Calculated properties

PBE0-D3(BJ)//ωB97X-D3(BJ) run on gas-phase dissociative ionization e⁻ + Se(NHMe)2 → Se(NHMe)⁺ + NHMe + 2 e⁻ (remark: not checked against measurements) finished: thermochemical threshold energy at 0 K = 10.18 eV
PBE0-D3(BJ)//ωB97X-D3(BJ) run on gas-phase dissociative electron attachment e⁻ + As(OMe) → As⁻ + OCH3 (remark: not checked against measurements) finished: thermochemical threshold energy at 0 K = 1.84 eV
B2GP-PLYP-D3(BJ)//ωB97X-D3(BJ) run on dissociative electron ionisation of an isolated Si2H5Cl molecule into Si2H5⁺, atomic chlorine and 2 outgoing electrons, parent molecule: chlorodisilane (remark: not checked against measurements) finished: thermochemical threshold energy at 0 K = 12.01 eV
B2GP-PLYP-D3(BJ)//ωB97X-D3(BJ) run on gas-phase ion-pair dissociation e⁻ + SnH3(NiPr2) → SnH2(NiPr2)⁺ + H⁻ + e⁻ (remark: not checked against measurements) finished: thermochemical threshold energy at 0 K = 8.66 eV